First-principles data

Crystal & Space group & System & Functional & Remark & Result \\
\hline
Ge5SeS4 & C2/m & holes & r²SCAN+SOC & The undoped crystal's own electrons and holes change the coefficient by 10 μV/K or more up to 10¹⁸ per cm³ at 300 K, up to 10¹⁹ at 600 K and up to 10¹⁹ at 900 K, and the second set's often at heavier doping and lower temperature too. Those values hang on the gap, and on giving electrons and holes the same relaxation time. r2SCAN usually makes a gap too narrow. HSE06 gives these bands a gap of 0.14 eV & 900 K Seebeck coefficient when doped to 1e+18 carriers per cubic centimeter 43 μV/K; 900 K Seebeck coefficient when doped to 1e+19 carriers per cubic centimeter 75 μV/K; 900 K Seebeck coefficient when doped to 1e+20 carriers per cubic centimeter 120 μV/K \\
Ca2SeS & P4/nmm & holes & r²SCAN+SOC & - & 900 K Seebeck coefficient when doped to 1e+18 carriers per cubic centimeter 640 μV/K; 900 K Seebeck coefficient when doped to 1e+19 carriers per cubic centimeter 442 μV/K; 900 K Seebeck coefficient when doped to 1e+20 carriers per cubic centimeter 252 μV/K; 900 K Seebeck coefficient when doped to 1e+21 carriers per cubic centimeter 102 μV/K \\
CsH2AsO4 (CDA) & Fdd2 & holes & r²SCAN+SOC & The holes are so heavy that they may hop rather than move in bands, which the calculation assumes & 900 K Seebeck coefficient when doped to 1e+18 carriers per cubic centimeter 850 μV/K; 900 K Seebeck coefficient when doped to 1e+19 carriers per cubic centimeter 652 μV/K; 900 K Seebeck coefficient when doped to 1e+20 carriers per cubic centimeter 453 μV/K; 900 K Seebeck coefficient when doped to 1e+21 carriers per cubic centimeter 254 μV/K \\
SnHfCa2O6 & P21/c & holes & r²SCAN+SOC & - & 900 K Seebeck coefficient when doped to 1e+18 carriers per cubic centimeter 907 μV/K; 900 K Seebeck coefficient when doped to 1e+19 carriers per cubic centimeter 708 μV/K; 900 K Seebeck coefficient when doped to 1e+20 carriers per cubic centimeter 510 μV/K; 900 K Seebeck coefficient when doped to 1e+21 carriers per cubic centimeter 313 μV/K \\
Hf2FePdSb2 & I-42d & electrons & r²SCAN+SOC & The undoped crystal's own electrons and holes change the coefficient by 10 μV/K or more up to 10¹⁹ per cm³ at 900 K, and the second set's often at heavier doping and lower temperature too. Those values hang on the gap, and on giving electrons and holes the same relaxation time. HSE06 gives these bands a gap of 1.20 eV & 900 K Seebeck coefficient when doped to 1e+18 carriers per cubic centimeter -307 μV/K; 900 K Seebeck coefficient when doped to 1e+19 carriers per cubic centimeter -512 μV/K; 900 K Seebeck coefficient when doped to 1e+20 carriers per cubic centimeter -342 μV/K; 900 K Seebeck coefficient when doped to 1e+21 carriers per cubic centimeter -172 μV/K \\
AlGa3N4 & Cm & n-type carriers & HSE06+SOC & - & 900 K Seebeck coefficient when doped to 1e+18 carriers per cubic centimeter -451 μV/K; 900 K Seebeck coefficient when doped to 1e+19 carriers per cubic centimeter -258 μV/K; 900 K Seebeck coefficient when doped to 1e+20 carriers per cubic centimeter -98 μV/K \\
Cu4Na2S3 & C2/m & n-type carriers & HSE06+SOC & - & 900 K Seebeck coefficient when doped to 1e+18 carriers per cubic centimeter -291 μV/K; 900 K Seebeck coefficient when doped to 1e+19 carriers per cubic centimeter -368 μV/K; 900 K Seebeck coefficient when doped to 1e+20 carriers per cubic centimeter -196 μV/K; 900 K Seebeck coefficient when doped to 1e+21 carriers per cubic centimeter -75 μV/K \\
pyrite-type ruthenium diselenide & - & n-type carriers & r²SCAN+SOC & The undoped crystal's own electrons and holes change the coefficient by 10 μV/K or more up to 10¹⁸ per cm³ at 600 K and up to 10¹⁹ at 900 K, and the second set's often at heavier doping and lower temperature too. Those values hang on the gap, and on giving electrons and holes the same relaxation time. r2SCAN usually makes a gap too narrow. HSE06 gives these bands a gap of 1.24 eV & 900 K Seebeck coefficient when doped to 1e+18 carriers per cubic centimeter -206 μV/K; 900 K Seebeck coefficient when doped to 1e+19 carriers per cubic centimeter -214 μV/K; 900 K Seebeck coefficient when doped to 1e+20 carriers per cubic centimeter -128 μV/K \\
Ba2AlTe4 & P21/m & holes & r²SCAN+SOC & The undoped crystal's own electrons and holes change the coefficient by 10 μV/K or more up to 10²⁰ per cm³ at 300 K, up to 10²¹ at 600 K and up to 10²¹ at 900 K, and the second set's often at heavier doping and lower temperature too. Those values, of which some even have their sign reversed, hang on the overlap, and on giving electrons and holes the same relaxation time. r2SCAN can close a real gap. HSE06 gives these bands no gap & 900 K Seebeck coefficient when doped to 1e+18 carriers per cubic centimeter 0 μV/K; 900 K Seebeck coefficient when doped to 1e+19 carriers per cubic centimeter 0 μV/K; 900 K Seebeck coefficient when doped to 1e+20 carriers per cubic centimeter -1 μV/K; 900 K Seebeck coefficient when doped to 1e+21 carriers per cubic centimeter -7 μV/K \\
C4H14CdCl4N2 & P21/c & holes & r²SCAN+SOC & - & 900 K Seebeck coefficient when doped to 1e+18 carriers per cubic centimeter 781 μV/K; 900 K Seebeck coefficient when doped to 1e+19 carriers per cubic centimeter 582 μV/K; 900 K Seebeck coefficient when doped to 1e+20 carriers per cubic centimeter 384 μV/K; 900 K Seebeck coefficient when doped to 1e+21 carriers per cubic centimeter 181 μV/K \\
AgScCr2O8·2H2O & P-1 & electrons & r²SCAN+SOC & - & 900 K Seebeck coefficient when doped to 1e+18 carriers per cubic centimeter -829 μV/K; 900 K Seebeck coefficient when doped to 1e+19 carriers per cubic centimeter -633 μV/K; 900 K Seebeck coefficient when doped to 1e+20 carriers per cubic centimeter -434 μV/K; 900 K Seebeck coefficient when doped to 1e+21 carriers per cubic centimeter -236 μV/K \\
Hg2CdO2(SO4) & P-1 & holes & HSE06+SOC & - & 900 K Seebeck coefficient when doped to 1e+18 carriers per cubic centimeter 718 μV/K; 900 K Seebeck coefficient when doped to 1e+19 carriers per cubic centimeter 520 μV/K; 900 K Seebeck coefficient when doped to 1e+20 carriers per cubic centimeter 322 μV/K; 900 K Seebeck coefficient when doped to 1e+21 carriers per cubic centimeter 131 μV/K \\
NaAuS2O8 & P21/c & holes & r²SCAN+SOC & The holes are so heavy that they may hop rather than move in bands, which the calculation assumes & 900 K Seebeck coefficient when doped to 1e+18 carriers per cubic centimeter 828 μV/K; 900 K Seebeck coefficient when doped to 1e+19 carriers per cubic centimeter 630 μV/K; 900 K Seebeck coefficient when doped to 1e+20 carriers per cubic centimeter 432 μV/K; 900 K Seebeck coefficient when doped to 1e+21 carriers per cubic centimeter 234 μV/K \\
In2AsP & I-42d & n-type carriers & r²SCAN+SOC & The undoped crystal's own electrons and holes change the coefficient by 10 μV/K or more up to 10¹⁸ per cm³ at 900 K, and the second set's often at heavier doping and lower temperature too. Those values hang on the gap, and on giving electrons and holes the same relaxation time. r2SCAN usually makes a gap too narrow. HSE06 gives these bands a gap of 0.88 eV & 900 K Seebeck coefficient when doped to 1e+18 carriers per cubic centimeter -246 μV/K; 900 K Seebeck coefficient when doped to 1e+19 carriers per cubic centimeter -120 μV/K \\
YOF (yttrium oxyfluoride) & P21/c & n-type carriers & HSE06+SOC & - & 900 K Seebeck coefficient when doped to 1e+18 carriers per cubic centimeter -567 μV/K; 900 K Seebeck coefficient when doped to 1e+19 carriers per cubic centimeter -370 μV/K; 900 K Seebeck coefficient when doped to 1e+20 carriers per cubic centimeter -188 μV/K; 900 K Seebeck coefficient when doped to 1e+21 carriers per cubic centimeter -90 μV/K \\
SnZrMg2O6 & R3 & n-type carriers & HSE06+SOC & - & 900 K Seebeck coefficient when doped to 1e+18 carriers per cubic centimeter -654 μV/K; 900 K Seebeck coefficient when doped to 1e+19 carriers per cubic centimeter -458 μV/K; 900 K Seebeck coefficient when doped to 1e+20 carriers per cubic centimeter -278 μV/K; 900 K Seebeck coefficient when doped to 1e+21 carriers per cubic centimeter -143 μV/K \\
BiSiSe3 & R-3 & holes & HSE06+SOC & - & 900 K Seebeck coefficient when doped to 1e+18 carriers per cubic centimeter 387 μV/K; 900 K Seebeck coefficient when doped to 1e+19 carriers per cubic centimeter 374 μV/K; 900 K Seebeck coefficient when doped to 1e+20 carriers per cubic centimeter 196 μV/K; 900 K Seebeck coefficient when doped to 1e+21 carriers per cubic centimeter 76 μV/K \\
Y2Ag2Te3Se & Cm & electrons & HSE06+SOC & - & 900 K Seebeck coefficient when doped to 1e+18 carriers per cubic centimeter -634 μV/K; 900 K Seebeck coefficient when doped to 1e+19 carriers per cubic centimeter -438 μV/K; 900 K Seebeck coefficient when doped to 1e+20 carriers per cubic centimeter -246 μV/K; 900 K Seebeck coefficient when doped to 1e+21 carriers per cubic centimeter -111 μV/K \\
SnTe (tin monotelluride) & Pnma & holes & HSE06+SOC & - & 900 K Seebeck coefficient when doped to 1e+18 carriers per cubic centimeter -65 μV/K; 900 K Seebeck coefficient when doped to 1e+19 carriers per cubic centimeter 164 μV/K; 900 K Seebeck coefficient when doped to 1e+20 carriers per cubic centimeter 165 μV/K; 900 K Seebeck coefficient when doped to 1e+21 carriers per cubic centimeter 67 μV/K \\
Ag2SiO3 (silver metasilicate) & P212121 & n-type carriers & r²SCAN+SOC & The undoped crystal's own electrons and holes change the coefficient by 10 μV/K or more up to 10¹⁸ per cm³ at 900 K, and the second set's often at heavier doping and lower temperature too. Those values hang on the gap, and on giving electrons and holes the same relaxation time. r2SCAN usually makes a gap too narrow. HSE06 gives these bands a gap of 2.00 eV & 900 K Seebeck coefficient when doped to 1e+18 carriers per cubic centimeter -520 μV/K; 900 K Seebeck coefficient when doped to 1e+19 carriers per cubic centimeter -353 μV/K; 900 K Seebeck coefficient when doped to 1e+20 carriers per cubic centimeter -169 μV/K \\
ZrAg4Se4 & I-42m & holes & r²SCAN+SOC & - & 900 K Seebeck coefficient when doped to 1e+18 carriers per cubic centimeter 753 μV/K; 900 K Seebeck coefficient when doped to 1e+19 carriers per cubic centimeter 560 μV/K; 900 K Seebeck coefficient when doped to 1e+20 carriers per cubic centimeter 363 μV/K; 900 K Seebeck coefficient when doped to 1e+21 carriers per cubic centimeter 174 μV/K \\
NaC3H2O3N3·H2O & P-1 & holes & r²SCAN+SOC & The holes are so heavy that they may hop rather than move in bands, which the calculation assumes & 900 K Seebeck coefficient when doped to 1e+18 carriers per cubic centimeter 869 μV/K; 900 K Seebeck coefficient when doped to 1e+19 carriers per cubic centimeter 671 μV/K; 900 K Seebeck coefficient when doped to 1e+20 carriers per cubic centimeter 472 μV/K; 900 K Seebeck coefficient when doped to 1e+21 carriers per cubic centimeter 274 μV/K \\
HfGeTe4 & Cmc21 & holes & r²SCAN+SOC & The undoped crystal's own electrons and holes change the coefficient by 10 μV/K or more up to 10¹⁸ per cm³ at 600 K and up to 10¹⁹ at 900 K, and the second set's often at heavier doping and lower temperature too. Those values hang on the gap, and on giving electrons and holes the same relaxation time. r2SCAN usually makes a gap too narrow. HSE06 gives these bands a gap of 0.64 eV & 900 K Seebeck coefficient when doped to 1e+18 carriers per cubic centimeter 20 μV/K; 900 K Seebeck coefficient when doped to 1e+19 carriers per cubic centimeter 182 μV/K; 900 K Seebeck coefficient when doped to 1e+20 carriers per cubic centimeter 203 μV/K; 900 K Seebeck coefficient when doped to 1e+21 carriers per cubic centimeter 86 μV/K \\
BiBa2O4 & P1 & n-type carriers & r²SCAN+SOC & The undoped crystal's own electrons and holes change the coefficient by 10 μV/K or more up to 10¹⁸ per cm³ at 300 K, up to 10¹⁹ at 600 K and up to 10²⁰ at 900 K, and the second set's often at heavier doping and lower temperature too. Those values hang on the gap, and on giving electrons and holes the same relaxation time. r2SCAN usually makes a gap too narrow. HSE06 gives these bands a gap of 0.59 eV & 900 K Seebeck coefficient when doped to 1e+18 carriers per cubic centimeter -99 μV/K; 900 K Seebeck coefficient when doped to 1e+19 carriers per cubic centimeter -117 μV/K; 900 K Seebeck coefficient when doped to 1e+20 carriers per cubic centimeter -194 μV/K; 900 K Seebeck coefficient when doped to 1e+21 carriers per cubic centimeter -76 μV/K \\
Ba2SiN2 & Cmce & electrons & r²SCAN+SOC & The undoped crystal's own electrons and holes change the coefficient by 10 μV/K or more up to 10²⁰ per cm³ at 300 K, up to 10²⁰ at 600 K and up to 10²¹ at 900 K, and the second set's often at heavier doping and lower temperature too. Those values hang on the overlap, and on giving electrons and holes the same relaxation time. r2SCAN can close a real gap & 900 K Seebeck coefficient when doped to 1e+18 carriers per cubic centimeter -9 μV/K; 900 K Seebeck coefficient when doped to 1e+19 carriers per cubic centimeter -11 μV/K; 900 K Seebeck coefficient when doped to 1e+20 carriers per cubic centimeter -24 μV/K; 900 K Seebeck coefficient when doped to 1e+21 carriers per cubic centimeter -60 μV/K \\
CuAu-ordered CuInS2 & P-4m2 & holes & HSE06+SOC & - & 900 K Seebeck coefficient when doped to 1e+18 carriers per cubic centimeter 726 μV/K; 900 K Seebeck coefficient when doped to 1e+19 carriers per cubic centimeter 541 μV/K; 900 K Seebeck coefficient when doped to 1e+20 carriers per cubic centimeter 345 μV/K; 900 K Seebeck coefficient when doped to 1e+21 carriers per cubic centimeter 162 μV/K \\
CaSrTeSe & R3m & holes & r²SCAN+SOC & - & 900 K Seebeck coefficient when doped to 1e+18 carriers per cubic centimeter 594 μV/K; 900 K Seebeck coefficient when doped to 1e+19 carriers per cubic centimeter 398 μV/K; 900 K Seebeck coefficient when doped to 1e+20 carriers per cubic centimeter 219 μV/K; 900 K Seebeck coefficient when doped to 1e+21 carriers per cubic centimeter 91 μV/K \\
BiGaO3 & Pcca & holes & r²SCAN+SOC & - & 900 K Seebeck coefficient when doped to 1e+18 carriers per cubic centimeter 776 μV/K; 900 K Seebeck coefficient when doped to 1e+19 carriers per cubic centimeter 578 μV/K; 900 K Seebeck coefficient when doped to 1e+20 carriers per cubic centimeter 381 μV/K; 900 K Seebeck coefficient when doped to 1e+21 carriers per cubic centimeter 190 μV/K \\
ZnC4O4·2H2O & C2/c & holes & r²SCAN+SOC & The holes are so heavy that they may hop rather than move in bands, which the calculation assumes & 900 K Seebeck coefficient when doped to 1e+18 carriers per cubic centimeter 844 μV/K; 900 K Seebeck coefficient when doped to 1e+19 carriers per cubic centimeter 645 μV/K; 900 K Seebeck coefficient when doped to 1e+20 carriers per cubic centimeter 447 μV/K; 900 K Seebeck coefficient when doped to 1e+21 carriers per cubic centimeter 249 μV/K \\
RhLa3O6 & R-3 & holes & r²SCAN+SOC & The undoped crystal's own electrons and holes change the coefficient by 10 μV/K or more up to 10¹⁸ per cm³ at 900 K, and the second set's often at heavier doping and lower temperature too. Those values hang on the gap, and on giving electrons and holes the same relaxation time. r2SCAN usually makes a gap too narrow. HSE06 gives these bands a gap of 3.23 eV; The holes are so heavy that they may hop rather than move in bands, which the calculation assumes & 900 K Seebeck coefficient when doped to 1e+18 carriers per cubic centimeter 748 μV/K; 900 K Seebeck coefficient when doped to 1e+19 carriers per cubic centimeter 626 μV/K; 900 K Seebeck coefficient when doped to 1e+20 carriers per cubic centimeter 428 μV/K; 900 K Seebeck coefficient when doped to 1e+21 carriers per cubic centimeter 231 μV/K \\
WY3B7 & Cmcm & n-type carriers & HSE06+SOC & - & 900 K Seebeck coefficient when doped to 1e+18 carriers per cubic centimeter -11 μV/K; 900 K Seebeck coefficient when doped to 1e+19 carriers per cubic centimeter -12 μV/K; 900 K Seebeck coefficient when doped to 1e+20 carriers per cubic centimeter -17 μV/K; 900 K Seebeck coefficient when doped to 1e+21 carriers per cubic centimeter -47 μV/K \\
CaHf(PO4)2 & C2/m & electrons & HSE06+SOC & - & 900 K Seebeck coefficient when doped to 1e+18 carriers per cubic centimeter -706 μV/K; 900 K Seebeck coefficient when doped to 1e+19 carriers per cubic centimeter -508 μV/K; 900 K Seebeck coefficient when doped to 1e+20 carriers per cubic centimeter -313 μV/K; 900 K Seebeck coefficient when doped to 1e+21 carriers per cubic centimeter -138 μV/K \\